Within DFT (r2SCAN), the Σ9 (110) twist grain boundary in fcc Cu (remark: not checked against measurements; the cut leaves faces that lie above the crystal's plain ones) is found to have a work of separation of 2.84 J/m².
the protonolysis reaction IrF6(g) + N2H4(g) → Ir(NH2NH)F5(g) + HF(g) was studied in r²SCAN-D4//ωB97X-D3(BJ) (remark: the same calculation in ωB97M-V missed its lab check on activation energies; spin-contaminated; one step's saddle wasn't found in DFT; strong spin-orbit coupling is left out), where its transition-state enthalpy at 298 K (relative to the separated reactants, doublet path, step 1 of 2) equals -72.8 kJ/mol.
Within LAK on r²SCAN geometries, a Zn atom (bonded to 5 O; 3.47 Å from the defect) at an O vacancy holding two H (charge +2; as one H on metal and a hydroxyl; the missing O was bonded to 2 In and 1 Zn; nearest metals In at 2.1 Å, In at 2.1 Å, Zn at 2.6 Å, Zn at 3.6 Å and Zn at 3.6 Å) in low-density amorphous structure of InGaZnO4 at 5.53 grams per cubic centimetre (remark: such values missed their lab check; a learned potential made the glass) is found to have a quadrupole coupling C_Q of ⁶⁷Zn of 14.7 MHz.
Within HSE06 ΔSCF on r²SCAN+rVV10 geometries, an N atom (bonded to 3 H, and to Hf of the surface) of intact adsorbed NH3 on amorphous HfO2 bearing 6.7 OH groups per square nanometer (adsorbed at a surface density of 0.84 × 10¹⁴ per cm²) (remark: its lab check passed, but had no case like this; one small patch, and a learned potential made the glass) is found to have a core-level N 1s binding energy (from the vacuum level of the adsorbate-free surface, calibrated to one measured line) of 405.23 eV.
one Cr atom on free-standing pristine monolayer 1T-TiS2 was studied in rev-vdW-DF2 on r²SCAN+rVV10 geometries (remark: the same calculation in r2SCAN+rVV10 missed its lab check), where its binding energy (at its deepest site, against the free atom, positive if bound) equals 3.47 eV and its energy relative to the free atom (at the transition state for passing through) equals -1.65 eV.
(cyclopentadienyl)tris(dimethylamido)hafnium adsorbed on a full inhibitor layer of methanesulfonic acid (bound by MeSO3H + OH* → CH3SO3* + H2O; 3.4 per nm²), less one molecule per cell, on amorphous SiO2 surface bearing 4.1 OH groups per nm² (surface cell area 1.45 nm²) was studied in r²SCAN+rVV10 (remark: one patch of a glass that a learned potential made; the slab has a lower form), where its shortest distance from the molecule's H to an inhibitor's O equals 2.45 Å, its height of the precursor's Hf above the undisturbed layer's top heavy atom equals 1.6 Å and its net Bader charge of the adsorbed molecule equals 0.03 e.
trigonal NiCuSb2 (space group P-3m1, trigonal) was studied in DFT (r2SCAN) (remark: not checked against measurements), where its share of the Fermi surface area (open sheets) equals 100 %.
one Cl2 molecule on free-standing monolayer h-BN with a ten-atom hole (two fused rings) whose 8 rim atoms each carry one H (permeation TS, relaxed defect asymmetric about the sheet plane, one side designated upper) was studied in r²SCAN+rVV10 (remark: the molecule can also react with the sheet; within the noise), where its harmonic wavenumber of the guest with the sheet held still (3rd highest mode) equals 89 cm-1, its harmonic wavenumber of the guest with the sheet held still (4th highest mode) equals 44 cm-1, its harmonic wavenumber of the guest with the sheet held still (5th highest mode, negative if imaginary) equals -19 cm-1 and its imaginary wavenumber along the path with the sheet held still equals 51 cm-1.